First-principles data

crystal & space group & system & theory & remark & result \\
\hline
Ta4In(100) & C2/m & slab thickness = 20.3 Å & r2SCAN+SOC & - & DOS near EF (about ±0.2 eV) 0.992 states/eV per atom \\
Mo4NiCuAl10 & Pmmm & - & optPBE-vdW & - & DOS near EF (about ±0.4 eV) 0.463 states/eV per atom \\
B2 ThSb(110) & - & slab thickness = 16.2 Å & DFT-PBEsol & - & DOS near EF (about ±0.2 eV) 0.976 states/eV per atom \\
EuCoO3 perovskite & - & - & DFT-HSE06 & doubtful: it includes the strain energy of another functional's geometry & ΔEf -2.17 eV atom⁻¹ \\
CoPtZn2 & Fm-3m & - & DFT-r2SCAN & doubtful & DOS near EF (about ±0.4 eV) 0.517 states/eV per atom \\
Mg4TeSe3 & Pm-3m & - & DFT-PBEsol & - & energy at which optical absorption first reaches 10 per micrometre 3.161 eV; reflectance at 589 nm 26.05 %; real refractive index (589 nm) 3.085; extinction coefficient k at 589 nm 0.027; real refractive index (193 nm) 2.102; extinction coefficient k at 193 nm 2.586 \\
BaAuSn & P63/mmc & Bi_{Sn} defect, substitution level 1/8 & DFT-HSE06 & doubtful: it includes the strain energy of another functional's geometry & ΔE_sub -0.62 eV \\
HfTiCu3(100) & P4/nmm & slab thickness = 6.3 Å & DFT-PBEsol & - & E_surf 2.29 J/m^2 \\
LaAu7Zn5 & C2 & O_{i}⁰ defect, 26 atoms per supercell, pure elements as reference & N12 & doubtful: it includes the strain energy of another functional's geometry & defect formation enthalpy ΔHf -1.54 eV \\
Hg2Zn5S6Se & Cm & N_{S} defect (site 1 of 6), with 8.33% nitrogen & DFT-HSE06 & - & calculated largest energy gap near the Fermi level 1.705 eV; calculated energy gap between occupied and unoccupied states 0.000 eV \\
monoclinic ZrO2 & P21/c & Au substituting for Zr, 1 in 8 & DFT-HSE06 & - & lattice parameter a 5.138 Å; cell length b 5.185 Å; lattice parameter c 5.341 Å; average bond length at the dopant site (7 nearest neighbors) 2.216 Å; per-atom volume change ΔV/V0 0.343 % \\
Rh4Ni & I4/mmm & neutral C interstitial, 25-atom cell, Rh-rich & AM05 & doubtful: it includes the strain energy of another functional's geometry & defect formation enthalpy ΔHf 0.40 eV \\
ScPdIn5 & P4/mmm & Hf_{Sc} defect, substitution level 1/4 & DFT (LDA) & - & DOS near EF (about ±0.4 eV) 0.431 states/eV per atom \\
SrCaPd2CuGe3 & P1 & - & PET-OMat-S (machine-learned potential) & - & average volume per atom 20.7 Å^3/atom \\
Pt4SSe5Te2 & Pm & - & OFR2 & doubtful & DOS near EF (about ±0.4 eV) 0.276 states/eV per atom \\
Nb3W4(0001) & R-3m & slab thickness = 12.9 Å & WC & - & calculated band-gap energy 0.00 eV \\